First-principles data

| Formula | Symmetry | System | Theory | Remark | Result | measured |
|---|---|---|---|---|---|---|
| ZnO | - | +2% uniaxial deformation along [0001] | PBE0@PBE | - | calculated smallest direct gap 3.106 eV | unstrained ZnO (wurtzite, P63mc): band gap 3.4 eV (300 K) |
| BiSbS$_3$ | - | 2D slab, isotropic in-plane strain of +0.8% | HSE06@PBE | - | calculated smallest direct gap 1.739 eV | - |
| YScAlN$_3$ | P3m1, trigonal | uniaxial strain ∥ [1$\bar{1}$00]: +2.4%, transverse dimensions constant | LDA | without LO-TO splitting | highest Γ-point phonon frequency 655 1/cm | - |
| Heusler MnCo$_2$Si | Fm$\bar{3}$m, cubic | at 7.5 gigapascals | WC | - | D(E) averaged from about 0.2 eV below to about 0.2 eV above E$_F$ 0.296 states/eV per atom; average v$_F$ 5.216 10⁵ m/s; degree of spin polarisation around E$_F$ 96.02 %; maximum atom-resolved spin moment 2.832 Bohr magnetons | MnCo2Si (L21, Fm-3m) at ambient pressure: ordered moment 3.6 μB (for Mn) |
| GaInAsBi | R3m | on the lattice of GaInAsSb | GGA-PBE | - | minimum optical phonon frequency ω$_{min}$ at the Γ point (imaginary modes negative) 30.93 1/cm | - |
| Ti2NbVS8 | Pmmm | - | GGA-PBE | - | D(E) averaged from about 0.4 eV below to about 0.4 eV above E$_F$ 0.473 states/eV per atom; degree of spin polarisation around E$_F$ 32.05 %; maximum atom-resolved spin moment 0.973 Bohr magnetons | - |
| V$_2$FeSi | Fm$\bar{3}$m, cubic | - | GGA-PBE | not the ground state | D(E) averaged from about 0.2 eV below to about 0.2 eV above E$_F$ 1.125 states/eV per atom; average v$_F$ 2.551 10⁵ m/s; degree of spin polarisation around E$_F$ 3.55 %; maximum atom-resolved spin moment 2.064 Bohr magnetons | - |
| ordered CdS$_{0.25}$Se$_{0.75}$ | Cm, monoclinic | - | LDA | - | calculated smallest direct gap 0.543 eV | - |